First-principles data

Ga3N2 in P-4m2, tetragonal, spin polarization neglected | r2SCAN | cell volume per atom 13.0 Å3/atom
ReN in Pm-3m, cubic | r2SCAN | cell volume per atom 11.0 Å3/atom
SrLa2GeO6 in Pna2_1, orthorhombic, spin polarization neglected | r²SCAN+U | cell volume per atom 16.0 Å3/atom
In23C40F37 in P-1, triclinic | r²SCAN+rVV10 | cell volume per atom 14.4 Å3/atom
Nb2PdSn2 in Pmna, orthorhombic | r2SCAN | cell volume per atom 19.7 Å3/atom
LiCaCuS2 in P3m1, trigonal | r²SCANh | cell volume per atom 17.6 Å3/atom
CuZn2AlTe4 in I-42m, tetragonal | r²SCAN+rVV10 | cell volume per atom 27.6 Å3/atom
GaGeO2 in C2/m, monoclinic, spin polarization neglected | r²SCAN+rVV10 | cell volume per atom 15.3 Å3/atom
Si3BN5 in R-3, rhombohedral | r²SCAN+rVV10 | cell volume per atom 10.0 Å3/atom
Hf2VN4 in P-1, triclinic | r2SCAN | cell volume per atom 12.5 Å3/atom
Zn3BN3 in P-6 | r2SCAN | cell volume per atom 11.8 Å3/atom
NaMgIrH6 in F-43m, cubic | r2SCAN | cell volume per atom 8.8 Å3/atom
Sr3PtTe4 in R-3m, rhombohedral | r2SCAN | cell volume per atom 32.9 Å3/atom
BeB2ON2 in P3m1, trigonal | r2SCAN | cell volume per atom 6.2 Å3/atom
Ge3As6S in C2/m | r²SCAN+rVV10 | cell volume per atom 23.8 Å3/atom
ZnAl2SnO6 in Pna2_1, orthorhombic | r²SCAN+rVV10 | cell volume per atom 10.3 Å3/atom
ScSbS3 in R-3, rhombohedral | r²SCAN+rVV10 | cell volume per atom 23.3 Å3/atom
Pt3Ge5 in P21 | r2SCAN | cell volume per atom 17.9 Å3/atom
ZnWS4 in I222, orthorhombic | r²SCAN+rVV10 | cell volume per atom 25.0 Å3/atom
AlWO2Cl4 in C2/m, monoclinic | r²SCAN+U+rVV10 | cell volume per atom 18.7 Å3/atom
Ca4Ga5As in P3m1, trigonal | r2SCAN | cell volume per atom 22.9 Å3/atom
CoHf2Se6 in P-3m1, trigonal | r²SCAN+rVV10 | cell volume per atom 22.9 Å3/atom
Ca2RuO5 in P2_12_12_1, orthorhombic | HSE06 | cell volume per atom 12.5 Å3/atom
Ti2V2O7 in C2/m, monoclinic | r²SCAN+U | cell volume per atom 12.1 Å3/atom
VFeSi in Pnma, orthorhombic | r2SCAN | cell volume per atom 12.4 Å3/atom
Nb2Rh2B3 in Cmc2_1, orthorhombic | r2SCAN | cell volume per atom 11.4 Å3/atom
AgAl3O5 in P-1, triclinic | r2SCAN | cell volume per atom 10.0 Å3/atom
FeSb3O6 in P2_1/c, monoclinic | r²SCAN+U+rVV10 | cell volume per atom 14.6 Å3/atom
VS2 in I-4m2, tetragonal | r²SCAN+rVV10 | cell volume per atom 17.8 Å3/atom
Cu2MoO3 in P2_1, monoclinic | r2SCAN | cell volume per atom 12.8 Å3/atom
Zn7W3O13 in P1, no spin | r2SCAN | cell volume per atom 12.1 Å3/atom
MgCN2 in Cmcm, orthorhombic | r²SCAN+rVV10 | cell volume per atom 11.8 Å3/atom